Ag2AuGaF6 [C2/m] by DFT (r2SCAN) => mean electron effective mass 0.94 electron masses
SrBe2N2 (100) [I4/mcm], d_slab = 5.6 Å by HSE12 => ionization potential 4.9 eV
γ-Nb4N3 [I4/mmm], Al atom occupying a Nb lattice site (5-fold site), 1/20 substitution by DFT (r2SCAN) => substitution energy 0.8 eV
HfRhCuAl [F-43m] by DFT (r2SCAN) => lattice constant a 6.226 Å
Ag2HgSnS2Te2 [C2], Tl substituting for Hg, 1 in 4 by WC (remark: doubtful: it includes the strain energy of another functional's geometry) => substitution energy 0.3 eV
HfNAt [Pmmn], free-standing 2D crystal, layer count 2 by rVV10 => cleavage energy 0.4 J/m²
ZrSnSe4 [P2/c], free-standing 2D crystal, layer count 2 by r2SCAN+D3(BJ) => cleavage energy 0.3 J/m²
HgTeSe2 [C2/m], free-standing 2D crystal, layer count 5 by TPSS => ionization potential 5.0 eV